First-principles data

Calculations on PS2 (C2/m) with HSEsol yield a theoretical band gap of 1.3 eV.
With r²SCAN, we obtain for HfNb3N4 (Pmm2) a DOS within ~0.2 eV of EF of 0.375 states/eV per atom.
Calculations on Mg3HgS4 (P-43m) (uniaxial strain ε = -2.25% along [001]) with DFT-LDA yield a V/N of 22 A^3/atom.
Calculations on ZrTiSnS6 (P3m1) with r²SCAN (remark: doubtful: it includes the strain energy of another functional's geometry) yield an E_f of -1.3 eV per atom.
With GGA-PBEsol, we obtain for NbMoAs2 (P3m1) a lattice parameter a of 3.336 Å, a lattice parameter c of 13.63 Å, a D_calc of 8.557 g cm⁻³ and an average nearest-neighbour interatomic distance of 2.562 Å.
With HSE, we obtain for SrPtO3 (Cmcm) (remark: doubtful) a direction-averaged hole mass mh (harmonic mean) of 1.874 m_0.
With GGA-PBEsol, we obtain for MgZn4SeTe4 (Imm2) (using the CdZn4SeTe4 cell parameters) (remark: without LO-TO splitting) an ω_max(Γ) of 268 cm^-1.
With HISS+SOC, we obtain for K2Li2Cd2Se3S (C2) (using the Rb2Li2Cd2Se3S cell parameters) a theoretical Eg^dir of 2.756 eV.
Calculations on CdBe3STe3 (R3m) with r²SCAN yield a V/N of 23 A^3/atom.
With SevenNet-0 (machine-learned potential), we obtain for Ba3SrTaNbO9 (P3m1) a highest Gamma-point phonon wavenumber of the calculated cell of 797.5 cm^-1.
Calculations on strontium metaphosphate (SrP2O6) (P-31m) with r²SCAN yield a D_calc of 4.168 g cm⁻³, an average nearest-neighbour interatomic distance of 1.795 Å, a lattice parameter a of 4.548 Å, a lattice parameter c of 5.461 Å and a Sr-site bond length averaged over the 6 nearest neighbours of 2.491 Å. Measurements on SrP2O6 (amorphous) find a density of 3.2 g/cm³ (metaphosphate glass).
With PET-MAD-S 1.6 (machine-learned potential), we obtain for Zr2GaAl3 (R-3m) a min. optical phonon freq. at Γ (imag. as negative) of 123.4 cm^-1.